Calculated properties

Within r²SCAN, ZrTi₅C₃ (C2/m) is found to have an EFG Vzz (Zr) of 17.6 ×10²¹ V/m², an asymmetry parameter η of the Zr EFG tensor of 0.76, a magnitude of CQ(Zr) of 75.0 MHz and a highest Zr NQR frequency of 20.6 MHz.